Simulation summary

[rMGGAC] MgCd₃S₂TeSe (No. 8): mean electron effective mass = 0.22 electron masses
[PBEsol] Sb₂ScAlO₆ (No. 160): mean electron effective mass = 0.50 electron masses
[SCAN+rVV10] AlGa3Se2S2 (Pm): mean electron effective mass = 0.32 electron masses
[SCAN] MgLa₂ZrO₆ (No. 148): mean electron effective mass = 1.95 electron masses
[r²SCAN+rVV10] LiTl4F5 (I4/m): mean electron effective mass = 0.35 electron masses
[optB88-vdW] CsRbMg₂Bi₂ (No. 99): mean electron effective mass = 0.06 electron masses
[TASK] In5P4As (R3m): mean electron effective mass = 0.09 electron masses
[HISS] Sn₅S₂Se₂Te (No. 160): mean electron effective mass = 0.27 electron masses
[PBEsol] MgAc₂O₄ (No. 139): mean electron effective mass = 0.48 electron masses
[mTASK] Sr₂Ta₂O₇ (No. 12): mean electron effective mass = 2.08 electron masses
[r2SCAN] PbHg₄Te₅ (No. 44): mean electron effective mass = 0.48 electron masses
[PBEsol] LaLu₅WO₁₂ (No. 1) (remark: doubtful): mean electron effective mass = 3.00 electron masses
[HSE06] InBiTe₂ (No. 12) (remark: doubtful: the gap is so narrow that the bands may be inverted): mean electron effective mass = 0.07 electron masses
[r2SCAN] LiBiSSe (R3m): mean electron effective mass = 0.25 electron masses
[rev-vdW-DF2] RaSr₂Se₃ (No. 164): mean electron effective mass = 0.41 electron masses
[HSE03] SrH₂PbO₂BrCl (No. 8): mean electron effective mass = 0.76 electron masses